DFT results

(100)-oriented monoclinic CaGe2O5 surface, outermost layer O, subsurface O and CaGe2O, from the bulk band edges
functional: DFT-r2SCAN
ionization potential: 7.21 eV

(110)-oriented NbVF6 surface (P-1), outermost layer F, subsurface F and F, from the bulk band edges
functional: DFT-HSE06
ionization potential: 5.54 eV